Calculated properties

crystal & space group & theory & E_form [eV/atom] \\
\hline
wurtzite-stannite Cu2CdSiS4 & - & r2SCAN meta-GGA & -0.65 \\
Sm2Al3Ge4 & Cmce, No. 64 & r2SCAN meta-GGA & -0.50 \\
InAlSe2 & I4/mcm & HSEsol & -0.77 \\
AgMg2GaS4 & I-42m, No. 121 & r2SCAN+rVV10 & -1.13 \\
Ca2Pt6Si & P63/mmc, No. 194 & r2SCAN meta-GGA & -0.80 \\
CdZn2S3 & Cc, No. 9 & r2SCAN meta-GGA & -0.92 \\
Sr2ZnAl7 & P-4m2, No. 115 & r2SCAN meta-GGA & -0.27 \\
CdZn4Se5 & I-4m2, No. 119 & HSEsol & -0.83 \\
Zr3SnO & Cmcm, No. 63 & r2SCAN meta-GGA & -1.41 \\
C6Te2F12 & P21/c, No. 14 & r2SCAN meta-GGA & -1.30 \\
La2SnAs & Cmcm, No. 63 & r2SCAN meta-GGA & -1.36 \\
Cu3HfTe4 & P-43m, No. 215 & rev-vdW-DF2 & -0.31 \\